Simulation summary

- rearranged form of amorphous Al2O3 with OH, after replacing 3.6 OH per nm² by Cl, reaction OH(surface) + HCl(g) → Cl(surface) + H2O(g), 1.11 nm² cell: RPBE//r2SCAN+rVV10 (remark: not checked against measurements; a rebuilt layer, which a real surface needn't reach; one patch of a glass that a learned potential made) mean differential reaction energy over the range from zero to this coverage -0.12 eV, average reaction energy from 1.8 per nm² to this coverage -0.19 eV
- a-In-Ga-Zn-O (In:Ga:Zn = 2:1:3) containing an O_i defect, at a site where it rests at charge 0 as a peroxide ion, with O bonded to In at 2.16 Å, In at 2.25 Å, In at 2.29 Å, and O bonded to Zn at 2.07 Å, Zn at 2.10 Å: HISS (remark: a learned potential made the glass; not checked against measurements, and a related check on crystals missed; a single hole may be bound too weakly; one site in one model; a lower form of another sort isn't counted) acceptor level (0/1-) below Ec 0.67 eV, acceptor level (0/1-) above Ev 2.47 eV
- the reaction SiHOC(CH3)(CHC(CH3)(O))* → SiOC(CH3)(CHC(CH3)(O))* + H* on Ni/Si-terminated NiSi(010) (axes b < a < c): harmonic transition-state theory on RPBE//rev-vdW-DF2 log10 of the forward rate constant in s⁻¹ at 200 °C 11.3, log10 of the forward rate constant in s⁻¹ at 300 °C 11.7, log10 of the forward rate constant in s⁻¹ at 400 °C 11.9, lg(k_rev/s⁻¹) at 300 °C, site-normalised, unit coverages 7.8
- amorphous Ta2O5, reaction Ta-O + NH3 → Ta-NH2 + H-O of one molecule with one Ta-O bond, at one 2.13 Å bond picked as typical, with the attacked Ta bonded to 6 O, and the leaving O to 3 Ta at angles of 98° and 147° to the bond: r2SCAN on r2SCAN+rVV10 geometries (remark: the same calculation in r2SCAN+rVV10 missed its lab check on reaction energies; a learned potential made the glass; other bonds change too; the search is unsure in glasses with a metal; the attacked bond doesn't fully break) ΔrE relative to the infinitely separated molecule and glass, negative if exoergic 1.42 eV
- the gas-phase dissociation SnCl2(C2H4) → SnCl2 + C2H4: CCSD(T)//ωB97X-D3(BJ) (remark: not checked against measurements) bond cleavage energy at 0 K 0.30 eV
- electron-impact fragmentation of SiCl₂Br gas into the cation SiCl₂⁺ and the atomic anion Br⁻: r2SCAN-D4//ωB97X-D3(BJ) (remark: not checked against measurements) thermochemical threshold Eth(0 K) 8.48 eV
- amorphous InGaZnO₄ generated with a cooling rate of 3 K/ps, O atom (neighbours Ga at 1.83 Å (which has 4 O), Ga at 1.85 Å (4 O), Zn at 1.97 Å (4 O)), defect-free, melt-quenched sample 3: HSE06 ΔSCF on r2SCAN geometries (remark: not checked against measurements; a learned potential made the glass) O 1s BE shift vs. mean O BE of the defect-free film 0.60 eV
- polar orthorhombic (Pca21) HfO₂ with 25% Zr on the cation sites, the dopants filling adjacent cation planes in turn, normal to the b axis, polarization flipped uniformly in a stress-free Hf₂₄Zr₈O₆₄ cell, polar layers and nonpolar spacers trading roles: PBEsol (remark: not checked against measurements; another path to the same state is lower) polarization switching barrier 93.8 meV per formula unit
- breakdown of CH₂CO already adsorbed on iridium (111) into CH₂* and CO*: harmonic transition-state theory on r2SCAN+rVV10//rev-vdW-DF2 (remark: the same calculation in rev-vdW-DF2 missed its lab check on barriers) log10 of the forward rate constant in s⁻¹ at 200 °C 7.9, log10 of the forward rate constant in s⁻¹ at 300 °C 9.0, log10 of the forward rate constant in s⁻¹ at 400 °C 9.8, lg(k_rev/s⁻¹) at 300 °C, site-normalised, unit coverages 0.0, base-10 logarithm of the reactive sticking coefficient at 300 °C 0.0
- cubic scandium trialuminide (Pm-3m), isolated 0.71 nm thick (111) slab, 3 atomic planes, ordered array of 3.5 F adatoms per nm² on the upper surface, at 300 K, current flow in the [10-1] direction: r2SCAN (remark: not checked against measurements; for the clean film: very sensitive to the Fermi level) ballistic conductance normalized to the clean-film value in the same crystallographic direction 0.833
- gallium phosphide, Vac_Ga center, charge 0, spin 3/2, about Td symmetry, nucleus: Ga with 4 P at 2.36 to 2.37 Å, 5.98 Å from the atom with the most spin, mean of 12 alike: r2SCAN on HSE06 geometries site spin magnetisation (Voronoi-cell integration) 0.006 electrons
- gas-phase reaction HfBr3 → HfBr2 + Br: a collision-limit estimate on CCSD(T)//PBE0-D3(BJ) (remark: not checked against measurements) upper bound on log10(k∞/s⁻¹) at 200 °C -30.8, upper bound on log10(k∞/s⁻¹) at 300 °C -22.6, upper bound on log10(k∞/s⁻¹) at 400 °C -16.9